| crystal | case | functional | remark | thermodynamic transition level ε(+2/+1) relative to the 4H-SiC valence band maximum [eV] |
|---|---|---|---|---|
| O vacancy with added 2 H near the interface of SiO2 on the polar faces of 4H-SiC | d = 0.7 Å into a-SiO2 from interface 2, 4H-SiC(000-1) C face / a-SiO2 | HISS | one site in one model; a metastable level in HSE06; the passivant doesn't stay bonded at the defect; its depth differs with its charge; the same calculation in HSE06 missed its lab check | 1.89 |